Computed values

Q: What does r2SCANh give for orthorhombic AuCsO2 (Pmma)?
A: The formation energy is -0.78 eV/atom.

Task: estimate the r2SCAN+rVV10 result for cubic BiNa2Cs (Fm-3m).
Answer: density 4.79 g/cm³, energy above competing phases 31 meV/atom and cohesive energy 1.88 eV/atom

Q: What does PBE give for orthorhombic perovskite strontium hafnate (Pnma)?
A: The magnetic moment is 0.00 μB/atom.

Q: What does HSEsol give for orthorhombic SnBa2Br6 (Pnma)?
A: The volume is 32.1 Å³/atom.